Computed values

| Crystal | Case | Theory | Remark | Maximum depth reached by the incident He (zero at the highest slab atom, positive into the slab) [Å] | Minimum projectile–W separation during the impact [Å] | Maximum recoil energy of any W target atom [eV] |
|---|---|---|---|---|---|---|
| bare W(100) slab | one impact of a neutral 25 eV He atom, incident along the normal, on a line that passes 0.70 Å from W at the top and 1.64 Å from W 1.5 Å below the top, slab at 0 K | r2SCAN molecular dynamics | one trajectory, not a mean | -0.46 | 1.09 | 0.85 |